compound; symmetry; system; theory; remark; ΔE_sub [eV]
wurtz-stannite MgCu2SiS4; -; Mg-site Te, 1 in 4; r2SCAN+D3(BJ)-ATM; -; 5.01
Ag1 O5 Se2; P-1; Ag-site Cu, 1 in 4; PET-OMat-S (machine-learned potential); doubtful: it includes the strain energy of another functional's geometry; -0.83
Al2 Ti1; P63/mmc; Ti-site vanadium, 1 in 12; HSE06; -; 0.97
As2 Nb1; C2/m; As-site Fe (8-fold site), 1 in 24; r2SCAN+rVV10; -; 2.74
Fe6CoNi5; P4/mmm; Pt substituting for Co, 1 in 4; PET-OMat-S (machine-learned potential); -; -0.52
Al1 F6 Li1 Rb2; P-3m1; Al-site In, 1 in 6; SevenNet-0 (machine-learned potential); -; 4.66
Se2 Ta1 Te2 W1; P3m1; Se-site S (site 2 of 4), 1 in 12; rVV10; -; -0.59
Heusler NbNi2Sn; -; Sn-site Ga, 1 in 8; HSE06; doubtful: it includes the strain energy of another functional's geometry; -0.54
Mg1 S3 Te4 Zn6; Cm; Te-site P (site 3 of 4), 1 in 12; PBEsol; doubtful; 0.90
B1 Pd4 Pt2; Fddd; Pd-site In, 1 in 16; PBEsol; -; -1.06
As2 Pd7 Te2 Zn1; I4/mmm; As-site Bi, 1 in 4; HSE06; doubtful: it includes the strain energy of another functional's geometry; 0.56
As2 Ga5 In2 Sb5; Imm2; As-site Se, 1 in 4; r2SCAN+D3(BJ); doubtful: it includes the strain energy of another functional's geometry; 0.12
Fe1 Pt2 W1; P4/mmm; W-site Hf, 1 in 8; MACE-MPA-0 (machine-learned potential); -; -1.54
Au1 Si1 Sr1; P-6m2; Si-site Pb, 1 in 8; MACE-MPA-0 (machine-learned potential); -; 0.44
B1 C1 Rh1 Y1; P4/nmm; C-site Si, 1 in 8; r2SCAN; doubtful; 0.25
Hf3Si2; P4/mbm; In substituting for Si, 1 in 12; PBEsol; -; 2.29
Au7 In6 Sn2; R3; In-site Zn (11-fold site), 1 in 12; PBEsol; -; -0.05
Cu2Al2S3Se; C2; Pb substituting for Al, 1 in 8; r2SCAN; -; 2.98
Ba2BiTaO6; R-3; Sr substituting for Ta, 1 in 4; r2SCAN; -; 6.61
In5 Ti2; P4/mbm; Ti-site Hf, 1 in 8; r2SCAN; -; 0.01
Cd2 Hg1 Mg1 Te4; Amm2; Cd-site Zn, 1 in 8; PBEsol; -; 0.03
Nb5 Se4; I4/m; Nb-site Ta (12-fold site), 1 in 15; r2SCAN+SOC; doubtful: it includes the strain energy of another functional's geometry; 0.26
SrPdF6; R-3; S substituting for F, 1 in 24; PBEsol; -; 3.49
In3 Mg2 S8 Ti1; R-3m; Mg-site Bi, 1 in 4; WC; doubtful: it includes the strain energy of another functional's geometry; 3.26